Compound, Case, Functional, Remark, Average Born effective charge of Al [e], Average Born effective charge of Zr [e], Average Born effective charge of O [e]
"Pca21 Al:ZrO₂ (12.5% Al on the cation sublattice, 3.12% compensating V_O on the O sublattice, dopants filling adjacent (001) cation planes in sequence)", "supercell of Zr₂₈Al₄O₆₂, σij = 0 for all components", r2SCAN+rVV10, the polar phase is strongly distorted, 3.25, 5.28, -2.59